InGaZnO4 in the amorphous phase, Ga atom (with a share of the trapped electrons; neighbours O at 1.94, 2.00, 2.01 and 2.25 Å; nearest metal Ga at 3.10 Å; 1.8 Å from the defect) at an O vacancy (charge 0; the missing O was bonded to 1 In, 1 Ga and 1 Zn; nearest metals Ga at 1.8 Å, In at 2.1 Å, Zn at 2.4 Å, Ga at 2.8 Å and Ga at 3.2 Å) | LAK ΔSCF on r2SCAN geometries (remark: not checked against measurements; a learned potential made the glass; it may ionize in a larger cell) | Ga 2p BE shift vs. mean Ga BE of the defect-free film: -0.45 eV